| Formula | Symmetry | System | Method | Net moment [μB per atom] |
|---|---|---|---|---|
| Fe8Au | Immm | ferromagnetic | DFT-LDA | 2.2 |